Calculated properties

TaCoNiSi2 (space group I-4m2), on the lattice of HfCoNiSi2 / PBEsol / mean distance to the closest neighbouring atom: 2.356 Å / average distance from the Ta site to its 16 nearest neighbors: 2.940 Å